Simulation summary

Crystal; Case; Functional; Remark; Log10 of the Eyring rate per bond in s⁻¹ (80 °C, 1 mol/L of etchant)
Si-H cleavage by OH⁻(aq) in SiH(SiH3)2-H (cluster model for Si); 3 additional explicit water molecules, 1 M etchant, associative mechanism; PBE0-D3(BJ)/SMD//B3LYP-D4; "this method missed its lab check; the change with temperature is unreliable"; 1.6
the aqueous cleavage of the Zn-O bond of Zn(OH)(H2O)2-OIn(OH)2(H2O) (a cluster model of an oxide of In, Ga, Zn or Sn, such as IGZO or ITO) by oxalic acid; 3 further explicit waters, etchant at 1 mol/L, a path on which the metal first binds the new group; ωB97M-V/C-PCM//B3LYP-D4; "this method missed its lab check; the change with temperature is unreliable; rough, as its top isn't a saddle; the metal has fewer neighbors than in many solids, so may react far more easily than its film; the metal may hold too few waters; ωB97M-V's barriers on metals are below measured ones; forms with a further bridge, which can be much lower, were left out"; 4.7
the aqueous cleavage of the Si-C bond of Si(CH3)3-CH3 (a cluster model of a low-k organosilicate) by F⁻; 3 further explicit waters, etchant at 1 mol/L, direct path with no adduct; PBE0-D3(BJ)/SMD//B3LYP-D4; "this method missed its lab check; the change with temperature is unreliable; B3LYP-D4 and ωB97M-V disagree, so the saddle may be misplaced"; -18.7
HF-mediated Al–N bond scission in aqueous [Al(OH)3–NH2]⁻ (cluster model for AlN in alkaline media); plus 3 explicit H2O, etchant conc. 1 M, route beginning with attachment of the incoming group to the metal; ωB97M-V/C-PCM//B3LYP-D4; "this method missed its lab check; the change with temperature is unreliable; the metal has fewer neighbors than in many solids, so may react far more easily than its film; the metal may hold too few waters; ωB97M-V's barriers on metals are below measured ones"; 11.8